Simulation summary

SrCa2Au in P4mm, (110) surface, 5.3 Å film by r²SCAN+SOC => calculated band gap 0.00 eV
tetragonal Al2Se4Te in I4/m by DFT-LDA => calculated band gap 1.41 eV